Simulation summary

Crystal, Symmetry, Functional, Result
BaCa2Sb2, P-3m1, r2SCAN+rVV10, "rms displacement at 298 K (Ba, c) 0.111 Å; rms displacement at 298 K (Ba, perpendicular to c) 0.118 Å; rms displacement at 298 K (Ca, c) 0.118 Å; rms displacement at 298 K (Ca, perpendicular to c) 0.114 Å; rms displacement at 298 K (Sb, c) 0.113 Å; rms displacement at 298 K (Sb, perpendicular to c) 0.107 Å"
Sr6Te5Se, C2/m, r2SCAN+rVV10, "rms displacement at 298 K (Sr, a) 0.109 Å; rms displacement at 298 K (Sr, b) 0.109 Å; rms displacement at 298 K (Sr, c) 0.109 Å; rms displacement at 298 K (Te, a) 0.104 Å; rms displacement at 298 K (Te, b) 0.104 Å; rms displacement at 298 K (Te, c) 0.104 Å"